First-principles data

Formula	Space group	Case	Theory	Remark	Result
CO$_2$ dissociation to CO + O on Mo(321) with 9.0 preadsorbed CO per nm²	-	surface cell area 1.11 nm²	optB88-vdW//rev-vdW-DF2	the same calculation in rev-vdW-DF2 missed its lab check on clean surfaces' barriers; the layer has a lower arrangement that the search missed; the barrier may be far too high, as the path may not begin at the reactant's lowest pose; the layer rearranges into a higher form than its reference, and a lower one may exist; the search may have missed a lower arrangement of the layer; any barrier to entering the layer is left out	apparent activation barrier, referenced to the gas-phase reactant -0.53 eV
amorphous Ga-Zn mixed oxide with a molar Ga-to-Zn ratio of 2:1	-	Ga atom (bonded to 4 O; 3.73 Å from the defect) at interstitial H (charge -1; as H on metal; nearest metals Ga at 1.5 Å, Ga at 2.6 Å, Ga at 2.8 Å, Ga at 3.1 Å and Zn at 3.1 Å)	HSE06 on r2SCAN geometries	such values missed their lab check; a learned potential made the glass; usually not the lowest form at this charge; includes a lasting rearrangement of the glass	⁷¹Ga quadrupolar coupling constant C_Q 16.6 MHz
In-adatom-stabilized clean InN(0001)-(2×2) surface	-	reaction SiH2Cl2(g) → SiH2Cl* + Cl* (dissociative adsorption; SiH2Cl goes to the In adatom and Cl to the In rest atom) at an adatom and the nearest rest atom (bare In and bare In), 1.30 nm² surface cell	HSE06-D3(BJ)//r2SCAN+rVV10	not checked against measurements	ΔE$_{ads}$ before reaction (negative if bound) -0.78 eV
zinc-blende GaP	#216	gallium-site arsenic (AsGa), total magnetization (μB): 0 for q = +2, 1 for q = +1	HSE	the same atoms are lower as another defect; such values missed their lab check	emission FWHM at 0 K for electron capture in charge state +2 0.21 eV; spectral width of the emission at T = 0 K (h⁺ capture, initial q = +1) 0.20 eV
near-interface C interstitial in nitrided SiO$_2$/4H-SiC on the polar faces	-	0.6 Å into the amorphous SiO2 from interface 2, the C face, (000-1), of 4H-SiC against nitrided SiO2, bonded to 1 N + 1 O + 1 Si at charge +2, bonded to 1 N + 1 O + 2 Si at charge -2, Fermi level at the VBM of 4H-SiC, against graphite	HISS	one site in one model; not checked against measurements	formation energy, charge state +2 2.66 eV
α-cristobalite SiO2(101) with 2.4 OSiMe3 and 2.4 OH per nm²	-	band of the antisymmetric deformation of CH3 bonded to Si (6 modes per cell) at the reacting site before the step O-H* + HfCl4 → O-HfCl3* + HCl, 1.6 nm² cell	r2SCAN+rVV10	not checked against measurements; one of several forms of this termination	infrared intensity per cell for polarization perpendicular to the surface 4.4 km/mol
CH$_3$CCH$_2$(ads) → CH$_2$CCH$_2$(ads) + H(ads) on tetragonal MoSi$_2$(110) (Mo/Si termination)	-	-	harmonic transition-state theory on r2SCAN+rVV10//rev-vdW-DF2	the same calculation in rev-vdW-DF2 missed its lab check on barriers	decadic logarithm of the forward rate coefficient in s⁻¹ at 200 °C 10.9; decadic logarithm of the forward rate coefficient in s⁻¹ at 300 °C 11.3; decadic logarithm of the forward rate coefficient in s⁻¹ at 400 °C 11.6; log10 of the reverse rate constant in s⁻¹ at 300 °C, per site at unit coverages 10.5
zinc-blende CdTe	#216	cadmium-site germanium (GeCd), charge-state-specific ground-state geometry	HSE	not checked against measurements	relaxation volume in charge state 0 7.1 Å^3; dE_f/dε for biaxial strain in the (001) plane, tension positive, q = 0 -12 meV/%; slope of defect formation energy vs. axial tensile strain, uniaxial stress in the [110] direction, q = 0 -6 meV/%